HSE06 on r2SCAN geometries predicts that an In atom (with a share of the trapped electrons; neighbours O at 2.18, 2.28 and 2.42 Å; nearest metal Ga at 3.05 Å; 3.42 Å from the defect) at interstitial H (charge -1; as a hydroxyl; nearest metals Zn at 2.4 Å, Zn at 2.5 Å, Zn at 2.6 Å, In at 3.3 Å and Ga at 3.4 Å) in amorphous InGaZnO4 of low density (5.53 g/cm³) (remark: such values missed their lab check, which had only other elements; a learned potential made the glass; it may ionize in a larger cell; metals trap two of the electrons, and in HSE06 such forms are almost never as stable as charge +1; includes a lasting rearrangement of the glass) has a ¹¹⁵In quadrupole coupling C_Q (eQV_zz/h) of -231 MHz and a quadrupole asymmetry parameter η of 0.53.